Simulation summary

Cu4Sc3Y [P4/mmm]
functional: DFT (r2SCAN)
theoretical density: 5.539 g/cc
mean NN distance: 2.817 Å
a-axis length: 4.652 Å
cell length c: 6.622 Å
⟨dNN⟩ (Cu site, 14-fold coordination): 3.045 Å

AlCu2PdPt2Ti3 [Amm2]
functional: DFT (r2SCAN)
theoretical density: 10.02 g/cc
mean NN distance: 2.606 Å
a-axis length: 2.803 Å
b-axis length: 12.82 Å
cell length c: 7.328 Å
⟨dNN⟩ (Cu site, 12-fold coordination): 2.748 Å

NiCuLa3 [Cmcm]
functional: DFT (r2SCAN)
theoretical density: 6.749 g/cc
mean NN distance: 3.052 Å
a-axis length: 5.104 Å
b-axis length: 20.38 Å
cell length c: 5.098 Å
mean interatomic distance between copper and its 8 nearest neighbouring atoms: 3.087 Å

GaRhSr2 [R3m]
functional: DFT (r2SCAN)
theoretical density: 4.381 g/cc
mean NN distance: 2.869 Å
a-axis length: 4.293 Å
⟨dNN⟩ (Rh site, 3-fold coordination): 2.479 Å

Ta8Si3C [P422]
functional: DFT (r2SCAN)
theoretical density: 14.00 g/cc
mean NN distance: 2.505 Å
a-axis length: 6.023 Å
cell length c: 5.047 Å
⟨dNN⟩ (C site, 10-fold coordination): 2.504 Å

CuPt-ordered In2AsSb [R3m]
functional: DFT (r2SCAN)
theoretical density: 5.560 g/cc
mean NN distance: 2.697 Å
a-axis length: 4.480 Å
cell length c: 21.97 Å
⟨dNN⟩ (In site, 4-fold coordination): 2.746 Å

Ca2SrS3 [P-3m1]
functional: DFT (r2SCAN)
theoretical density: 2.965 g/cc
mean NN distance: 2.892 Å
a-axis length: 4.114 Å
cell length c: 10.09 Å
⟨dNN⟩ (S site, 6-fold coordination): 2.910 Å

Zn2SrGe2 [P-3m1]
functional: DFT (r2SCAN)
theoretical density: 5.324 g/cc
mean NN distance: 2.638 Å
a-axis length: 4.152 Å
cell length c: 7.599 Å
⟨dNN⟩ (Zn site, 4-fold coordination): 2.541 Å

NbRhIr2 [P4/mmm]
functional: DFT (PBEsol)
theoretical density: 16.63 g/cc
mean NN distance: 2.734 Å
a-axis length: 3.875 Å
cell length c: 3.858 Å
⟨dNN⟩ (Ir site, 12-fold coordination): 2.736 Å

C3Si7 [Imm2]
functional: DFT (r2SCAN)
theoretical density: 2.699 g/cc
mean NN distance: 2.063 Å
a-axis length: 3.305 Å
b-axis length: 3.516 Å
cell length c: 24.64 Å
⟨dNN⟩ (C site, 4-fold coordination): 1.958 Å

BaNaOH [P4/nmm]
functional: DFT (r2SCAN)
theoretical density: 4.286 g/cc
mean NN distance: 2.276 Å
a-axis length: 4.042 Å
cell length c: 8.408 Å
⟨dNN⟩ (Na site, 5-fold coordination): 2.195 Å

Ca2Pd4SiGeP2 [Amm2]
functional: DFT (PBEsol)
theoretical density: 6.552 g/cc
mean NN distance: 2.511 Å
a-axis length: 5.890 Å
b-axis length: 5.866 Å
cell length c: 9.808 Å
⟨dNN⟩ (P site, 5-fold coordination): 2.414 Å